Simulation summary

Calculations on a neutral nitrogen interstitial in B1 gallium nitride (32-atom host supercell) with DFT (PBE) yield a displacement d_max of the most displaced host atom of 0.638 Å.